Computed values

With ωB97X-D3(BJ), we obtain for gaseous Al(SiH3)Cl2⁺ (doublet, cation of: dichloro(silyl)aluminium) a Al-Si distance of 2.764 Å, a Al-Cl distance (center to ligand) of 2.027 Å, a Cl-Al-Cl angle of 146 degrees and a Cl-Al-Si angle of 107 degrees. With ωB97X-D3(BJ), we obtain for the gas-phase silylation reaction AlF$_{3}$ + SiH$_{4}$ → Al(SiH$_{3}$)F$_{2}$ + HF a Al-Si distance (new bond in the first product) of 2.42 Å, a Al-Si Mayer bond order (new bond in the first product) of 0.97, a Hirshfeld charge on the Al in the first product of 0.62 e, a H-F distance (new bond in the second product) of 0.93 Å and a H-F Mayer bond order (new bond in the second product) of 0.97.